Calculated properties

formula  system  theory  remark  electron impact energy at maximum σ_ion [eV]
gaseous SnMe3(dmae)  name: (2-dimethylaminoethoxo)trimethyltin  binary-encounter-Bethe (BEB) theory on G0W0 levels//ωB97X-D3(BJ)  not checked against measurements  72
gaseous PO2H  name: hydridodioxophosphorus  binary-encounter-Bethe (BEB) theory on G0W0 levels//ωB97X-D3(BJ)  not checked against measurements  90
gaseous SnH(vinyl)  name: hydrido(vinyl)tin  binary-encounter-Bethe (BEB) theory on G0W0 levels//ωB97X-D3(BJ)  not checked against measurements  58
gaseous SiMe2(NHSiMe3)  name: dimethyl(trimethylsilylamido)silicon  binary-encounter-Bethe (BEB) theory on G0W0 levels//ωB97X-D3(BJ)  not checked against measurements  68
gaseous BMeCl2  name: dichloro(methyl)borane  binary-encounter-Bethe (BEB) theory on G0W0 levels//ωB97X-D3(BJ)  not checked against measurements  70
gaseous AlCl(NiPr2)  name: chloro(diisopropylamido)aluminium  binary-encounter-Bethe (BEB) theory on G0W0 levels//ωB97X-D3(BJ)  not checked against measurements  70
gaseous Se(tBu)2  name: bis(tert-butyl)selenium  binary-encounter-Bethe (BEB) theory on Hartree-Fock orbitals with an ωB97M-V threshold  not checked against measurements  71
gaseous SnClI2  name: chlorodiiodotin  binary-encounter-Bethe (BEB) theory on G0W0 levels//ωB97X-D3(BJ)  not checked against measurements  54
gaseous SiH3(iPr)  name: isopropylsilane  binary-encounter-Bethe (BEB) theory on G0W0 levels//ωB97X-D3(BJ)  not checked against measurements  68
gaseous Zn(nBu)  name: butylzinc  binary-encounter-Bethe (BEB) theory on G0W0 levels//ωB97X-D3(BJ)  not checked against measurements  74
gaseous Si(allyl)F3  name: (allyl)trifluorosilane  binary-encounter-Bethe (BEB) theory on G0W0 levels//ωB97X-D3(BJ)  not checked against measurements  91
gaseous PbH3  name: lead trihydride  binary-encounter-Bethe (BEB) theory on G0W0 levels//ωB97X-D3(BJ)  not checked against measurements; too low, as an outer core shell is left out  50
gaseous InMe2Et  name: ethyldimethylindium  binary-encounter-Bethe (BEB) theory on G0W0 levels//ωB97X-D3(BJ)  not checked against measurements  72
gaseous BCl3  name: boron trichloride  binary-encounter-Bethe (BEB) theory on G0W0 levels//ωB97X-D3(BJ)  not checked against measurements  70
gaseous Sn(dmae)2  name: bis(2-dimethylaminoethoxo)tin  binary-encounter-Bethe (BEB) theory on Hartree-Fock orbitals with an ωB97M-V threshold  not checked against measurements  77
gaseous In(SiMe3)Cl2  name: dichloro(trimethylsilyl)indium  binary-encounter-Bethe (BEB) theory on G0W0 levels//ωB97X-D3(BJ)  not checked against measurements  69
gaseous BMe2Cl  name: chlorodimethylborane  binary-encounter-Bethe (BEB) theory on G0W0 levels//ωB97X-D3(BJ)  not checked against measurements  70
gaseous CHF2O  name: difluoromethoxy radical  binary-encounter-Bethe (BEB) theory on G0W0 levels//ωB97X-D3(BJ)  not checked against measurements  112
gaseous BMe(NEt2)  name: (diethylamido)(methyl)boron  binary-encounter-Bethe (BEB) theory on G0W0 levels//ωB97X-D3(BJ)  not checked against measurements  72
gaseous MgCp(SMe)  name: (cyclopentadienyl)(methanethiolato)magnesium  binary-encounter-Bethe (BEB) theory on G0W0 levels//ωB97X-D3(BJ)  not checked against measurements  65
gaseous SnCl2(OtBu)  name: (tert-butoxo)dichlorotin  binary-encounter-Bethe (BEB) theory on G0W0 levels//ωB97X-D3(BJ)  not checked against measurements  71
gaseous AlH(NiPr2)  name: (diisopropylamido)hydridoaluminium  binary-encounter-Bethe (BEB) theory on G0W0 levels//ωB97X-D3(BJ)  not checked against measurements  69
gaseous Ga(MeCp)Me2  name: dimethyl(methylcyclopentadienyl)gallium  binary-encounter-Bethe (BEB) theory on G0W0 levels//ωB97X-D3(BJ)  not checked against measurements  71
gaseous NF  name: nitrogen monofluoride  binary-encounter-Bethe (BEB) theory on G0W0 levels//ωB97X-D3(BJ)  not checked against measurements  108
gaseous SF4  name: sulfur tetrafluoride  binary-encounter-Bethe (BEB) theory on G0W0 levels//ωB97X-D3(BJ)  not checked against measurements  114
gaseous Ge(OEt)  name: ethoxogermanium  binary-encounter-Bethe (BEB) theory on G0W0 levels//ωB97X-D3(BJ)  not checked against measurements  68
gaseous GeCl3(OMe)  name: trichloro(methoxy)germane  binary-encounter-Bethe (BEB) theory on G0W0 levels//ωB97X-D3(BJ)  not checked against measurements  73
gaseous hfac  name: the neutral radical of the hexafluoroacetylacetonato ligand  binary-encounter-Bethe (BEB) theory on G0W0 levels//ωB97X-D3(BJ)  not checked against measurements  110
gaseous Ge(Me-amd)2  name: bis(N,N'-dimethylacetamidinato)germanium  binary-encounter-Bethe (BEB) theory on Hartree-Fock orbitals with an ωB97M-V threshold  not checked against measurements  74
gaseous HCS  name: thioformyl radical  binary-encounter-Bethe (BEB) theory on G0W0 levels//ωB97X-D3(BJ)  not checked against measurements  66
gaseous Ga(EtCp)Me2  name: (ethylcyclopentadienyl)dimethylgallium  binary-encounter-Bethe (BEB) theory on G0W0 levels//ωB97X-D3(BJ)  not checked against measurements  71
gaseous InH3(CO)  name: carbonyltrihydridoindium  binary-encounter-Bethe (BEB) theory on G0W0 levels//ωB97X-D3(BJ)  not checked against measurements  78